Computed values

rhombohedral Lu3RhO6 (R-3, rhombohedral) by r2SCAN meta-GGA → density ρ 9.24 g/cm³, decomposition energy ΔEd (compound minus competing phases) 16 meV per atom, atomisation energy per atom 6.67 eV/atom
fcc Pr (Fm-3m, cubic) by r2SCAN meta-GGA → density ρ 6.39 g/cm³, decomposition energy ΔEd (compound minus competing phases) 11 meV per atom, DOS(EF) 1.48 per eV per atom [observed: density 6.805 g/cm³ (β (fcc), X-ray diffraction)]
orthorhombic CsMg3HgBi3 (Pmm2, orthorhombic) by r2SCAN+rVV10 → density ρ 6.52 g/cm³, atomisation energy per atom 2.20 eV/atom
tetragonal CsLiHgSe2 (I-4m2, tetragonal) by r2SCAN+rVV10 → density ρ 5.93 g/cm³, decomposition energy ΔEd (compound minus competing phases) -36 meV per atom, atomisation energy per atom 2.77 eV/atom